Computed values

An O atom (bonded to 1 In and 2 Ga; 3.51 Å from the defect) (the lower in shift of 2 such) at an O vacancy (charge +2; the missing O was bonded to 2 In and 1 Ga; nearest metals In at 1.6 Å, Ga at 2.6 Å, In at 2.6 Å, Ga at 3.1 Å and Ga at 3.6 Å) in a-In-Ga-O (cation ratio In:Ga = 1:2) was studied in r2SCAN (remark: not checked against measurements; a learned potential made the glass; includes a lasting rearrangement of the glass; without the cell's charged background, about 0.2 eV higher per unit of positive charge; with the core hole its sign may differ), where its initial-state O 1s binding-energy shift (relative to its element's mean in the defect-free film) equals -0.82 eV and its initial-state O 1s binding-energy shift (relative to the same atom without the defect) equals 0.04 eV.
Within r2SCAN, an O atom (bonded to 3 In and 1 Ga; 3.23 Å from the defect) at an O vacancy holding one H (charge +1; as H on metal; the missing O was bonded to 2 In and 2 Ga; nearest metals Ga at 1.8 Å, In at 2.2 Å, Ga at 2.3 Å, In at 2.4 Å and Ga at 3.4 Å) in a-In-Ga-O (cation ratio In:Ga = 2:1) (remark: not checked against measurements; a learned potential made the glass; the structure isn't a minimum in HSE06; without the cell's charged background, about 0.2 eV higher per unit of positive charge; with the core hole its sign may differ) is found to have an initial-state O 1s binding-energy shift (relative to its element's mean in the defect-free film) of 0.18 eV and an initial-state O 1s binding-energy shift (relative to the same atom without the defect) of 0.10 eV.
Within r2SCAN, an O atom (bonded to 1 Ga and 2 Zn; 2.97 Å from the defect) at interstitial H (charge -1; as H on metal; nearest metals Zn at 1.6 Å, Zn at 1.6 Å, Ga at 3.0 Å, Zn at 3.5 Å and Zn at 3.6 Å) in a-Ga-Zn-O (cation ratio Ga:Zn = 1:2) (remark: not checked against measurements; a learned potential made the glass; usually not the lowest form at this charge; includes a lasting rearrangement of the glass; without the cell's charged background, about 0.2 eV higher per unit of positive charge; with the core hole its sign may differ) is found to have an initial-state O 1s binding-energy shift (relative to its element's mean in the defect-free film) of 0.06 eV and an initial-state O 1s binding-energy shift (relative to the same atom without the defect) of 0.14 eV.
An O atom (of a hydroxyl; neighbours Ga at 1.90 Å (which has 4 O), In at 2.27 Å (6 O), In at 2.35 Å (6 O); H at 0.972 Å; 0.97 Å from the defect) at interstitial H (charge +1; as a hydroxyl; nearest metals Ga at 2.3 Å, In at 2.6 Å, Ga at 2.7 Å, In at 2.9 Å and In at 2.9 Å) in a-In-Ga-O (cation ratio In:Ga = 1:5) was studied in r2SCAN (remark: not checked against measurements; a learned potential made the glass; without the cell's charged background, about 0.2 eV higher per unit of positive charge; with the core hole its sign may differ), where its initial-state O 1s binding-energy shift (relative to its element's mean in the defect-free film) equals 1.24 eV and its initial-state O 1s binding-energy shift (relative to the same atom without the defect) equals 1.50 eV.
Within r2SCAN, an O atom (bonded to 4 In; 3.21 Å from the defect) at two interstitial H from a split H2 (charge 0; as one H on metal and a hydroxyl; the metals nearest to either H are Zn at 1.7 Å, In at 2.1 Å, In at 2.6 Å, In at 2.8 Å and In at 2.9 Å) in amorphous In-Zn oxide (In:Zn = 2:1) (remark: not checked against measurements; a learned potential made the glass; with the core hole its sign may differ) is found to have an initial-state O 1s binding-energy shift (relative to its element's mean in the defect-free film) of 0.25 eV and an initial-state O 1s binding-energy shift (relative to the same atom without the defect) of 0.27 eV.
Within r2SCAN, an O atom (bonded to 1 In, 1 Ga and 1 Zn; 3.57 Å from the defect) at an O vacancy holding one H (charge +1; as H on metal; the missing O was bonded to 1 In, 2 Ga and 1 Zn; nearest metals Ga at 1.8 Å, Zn at 2.2 Å, In at 2.4 Å, Ga at 3.1 Å and Zn at 3.5 Å) in amorphous In-Ga-Zn oxide (In:Ga:Zn = 2:3:1) (remark: not checked against measurements; a learned potential made the glass; includes a lasting rearrangement of the glass; without the cell's charged background, about 0.2 eV higher per unit of positive charge; with the core hole its sign may differ) is found to have an initial-state O 1s binding-energy shift (relative to its element's mean in the defect-free film) of -0.54 eV and an initial-state O 1s binding-energy shift (relative to the same atom without the defect) of -0.29 eV.
Within r2SCAN, an O atom (bonded to 1 In, 1 Ga and 1 Zn; 2.73 Å from the defect) at an O vacancy holding one H (charge -1; as H on metal; the missing O was bonded to 1 In, 2 Ga and 1 Zn; nearest metals Ga at 1.5 Å, Zn at 1.7 Å, In at 2.4 Å, Ga at 2.5 Å and Ga at 2.9 Å) in amorphous InGaZnO$_{4}$ (a-InGaZnO$_{4}$) (remark: not checked against measurements; a learned potential made the glass; it may ionize in a larger cell; metals trap two of the electrons, and in HSE06 such forms are almost never as stable as charge +1; without the cell's charged background, about 0.2 eV higher per unit of positive charge; with the core hole its sign may differ) is found to have an initial-state O 1s binding-energy shift (relative to its element's mean in the defect-free film) of -0.38 eV and an initial-state O 1s binding-energy shift (relative to the same atom without the defect) of -0.21 eV.
Within r2SCAN, an O atom (bonded to 2 Ga and 1 Zn; 3.58 Å from the defect) at an O vacancy (charge 0; the missing O was bonded to 1 Ga and 3 Zn; nearest metals Zn at 1.6 Å, Zn at 1.6 Å, Zn at 1.9 Å, Ga at 2.2 Å and Ga at 3.2 Å) in a-Ga-Zn-O (cation ratio Ga:Zn = 1:1) (remark: not checked against measurements; a learned potential made the glass; with the core hole its sign may differ) is found to have an initial-state O 1s binding-energy shift (relative to its element's mean in the defect-free film) of 0.14 eV and an initial-state O 1s binding-energy shift (relative to the same atom without the defect) of -0.10 eV.
Within r2SCAN, an O atom (bonded to 1 In and 3 Zn; 2.88 Å from the defect) at interstitial H (charge +1; as a hydroxyl; nearest metals Zn at 2.3 Å, Zn at 2.5 Å, In at 2.7 Å, In at 2.7 Å and In at 2.7 Å) in a-In-Zn-O (cation ratio In:Zn = 1:2) (remark: not checked against measurements; a learned potential made the glass; without the cell's charged background, about 0.2 eV higher per unit of positive charge; with the core hole its sign may differ) is found to have an initial-state O 1s binding-energy shift (relative to its element's mean in the defect-free film) of 0.03 eV and an initial-state O 1s binding-energy shift (relative to the same atom without the defect) of 0.16 eV.
Within r2SCAN, an O atom (bonded to 1 In and 3 Zn; 3.36 Å from the defect) at an O vacancy (charge +2; the missing O was bonded to 3 In and 1 Zn; nearest metals In at 2.3 Å, In at 2.3 Å, In at 2.4 Å, Zn at 2.8 Å and Zn at 3.3 Å) in non-crystalline In–Ga–Zn oxide with [In]:[Ga]:[Zn] = 2:1:3 (remark: not checked against measurements; a learned potential made the glass; without the cell's charged background, about 0.2 eV higher per unit of positive charge; with the core hole its sign may differ) is found to have an initial-state O 1s binding-energy shift (relative to its element's mean in the defect-free film) of 0.03 eV and an initial-state O 1s binding-energy shift (relative to the same atom without the defect) of 0.10 eV.
Within r2SCAN, an O atom (bonded to 1 In and 2 Zn; to 2 In and 2 Zn without the defect; 3.30 Å from the defect) at an O vacancy (charge 0; the missing O was bonded to 2 In and 2 Zn; nearest metals In at 1.7 Å, Zn at 1.7 Å, In at 2.4 Å, Zn at 2.7 Å and Zn at 3.1 Å) in non-crystalline In–Ga–Zn oxide with [In]:[Ga]:[Zn] = 5:1:6 (remark: not checked against measurements; a learned potential made the glass; with the core hole its sign may differ) is found to have an initial-state O 1s binding-energy shift (relative to its element's mean in the defect-free film) of -0.38 eV and an initial-state O 1s binding-energy shift (relative to the same atom without the defect) of -0.40 eV.
An O atom (bonded to 2 Ga and 1 Zn; 3.69 Å from the defect) at interstitial H (charge +1; as a hydroxyl; nearest metals Ga at 2.3 Å, Ga at 2.4 Å, Ga at 2.6 Å, Zn at 2.6 Å and Ga at 3.1 Å) in amorphous Ga-Zn oxide (Ga:Zn = 5:1) was studied in r2SCAN (remark: not checked against measurements; a learned potential made the glass; without the cell's charged background, about 0.2 eV higher per unit of positive charge; with the core hole its sign may differ), where its initial-state O 1s binding-energy shift (relative to its element's mean in the defect-free film) equals -0.05 eV and its initial-state O 1s binding-energy shift (relative to the same atom without the defect) equals 0.04 eV.
An O atom (bonded to 1 In, 1 Ga and 1 Zn; 2.75 Å from the defect) at interstitial H (charge -1; as H on metal; nearest metals Zn at 1.6 Å, Zn at 1.8 Å, Zn at 2.7 Å, Zn at 3.0 Å and Ga at 3.1 Å) in non-crystalline In–Ga–Zn oxide with [In]:[Ga]:[Zn] = 1:1:4 was studied in r2SCAN (remark: not checked against measurements; a learned potential made the glass; usually not the lowest form at this charge; without the cell's charged background, about 0.2 eV higher per unit of positive charge; with the core hole its sign may differ), where its initial-state O 1s binding-energy shift (relative to its element's mean in the defect-free film) equals 0.13 eV and its initial-state O 1s binding-energy shift (relative to the same atom without the defect) equals -0.08 eV.
Within r2SCAN, an O atom (bonded to 1 Ga and 2 Zn; 3.01 Å from the defect) at an O vacancy holding one H (charge -1; as H on metal; the missing O was bonded to 1 In and 2 Ga; nearest metals In at 1.7 Å, Ga at 1.9 Å, Ga at 1.9 Å, Ga at 3.2 Å and Ga at 3.6 Å) in non-crystalline In–Ga–Zn oxide with [In]:[Ga]:[Zn] = 1:4:1 (remark: not checked against measurements; a learned potential made the glass; metals trap two of the electrons, and in HSE06 such forms are almost never as stable as charge +1; without the cell's charged background, about 0.2 eV higher per unit of positive charge; with the core hole its sign may differ) is found to have an initial-state O 1s binding-energy shift (relative to its element's mean in the defect-free film) of -0.71 eV and an initial-state O 1s binding-energy shift (relative to the same atom without the defect) of -0.03 eV.
An O atom (bonded to 3 Ga; 3.37 Å from the defect) at an O vacancy holding one H (charge -1; as H on metal; the missing O was bonded to 3 Ga; nearest metals Ga at 1.7 Å, Ga at 1.7 Å, Ga at 2.0 Å, Ga at 3.3 Å and Ga at 3.3 Å) in amorphous Ga$_{2}$O$_{3}$ (a-Ga$_{2}$O$_{3}$) was studied in r2SCAN (remark: not checked against measurements; a learned potential made the glass; metals trap two of the electrons; without the cell's charged background, about 0.2 eV higher per unit of positive charge; with the core hole its sign may differ), where its initial-state O 1s binding-energy shift (relative to its element's mean in the defect-free film) equals 0.18 eV and its initial-state O 1s binding-energy shift (relative to the same atom without the defect) equals -0.01 eV.
Within r2SCAN, an O atom (bonded to 2 In, 1 Ga and 1 Zn; 2.60 Å from the defect) at an O vacancy with one H 2.3 Å away (charge -1; as H on metal; the missing O was bonded to 2 In and 1 Zn; the metals nearest to the vacant site are In at 1.6 Å, In at 1.8 Å, Zn at 2.3 Å, Zn at 2.8 Å and Zn at 3.3 Å) in non-crystalline In–Ga–Zn oxide with [In]:[Ga]:[Zn] = 2:1:2 (remark: not checked against measurements; a learned potential made the glass; metals trap two of the electrons, and in HSE06 such forms are almost never as stable as charge +1; without the cell's charged background, about 0.2 eV higher per unit of positive charge; with the core hole its sign may differ) is found to have an initial-state O 1s binding-energy shift (relative to its element's mean in the defect-free film) of 0.30 eV and an initial-state O 1s binding-energy shift (relative to the same atom without the defect) of -0.03 eV.